First-principles data

Crystal  System  Theory  Bader charge of Cs [e]  Shortest Cs-O distance [Å]  Shortest Cs-Se distance [Å]
Cs single atom on a free-standing 1H-MoSe₂ monolayer with a single O-for-Se substitution in the top Se layer  where the adatom comes to rest after approaching the upper face  r2SCAN+rVV10  0.89  2.78  3.82